We ran LDA on HfZrTiNi4As3P (space group Pm) (remark: doubtful: it includes the strain energy of another functional's geometry) and found that its energy of mixing from HfZrTiNi4As4 and HfZrTiNi4P4 in the Pm structure is 4.673 meV/atom.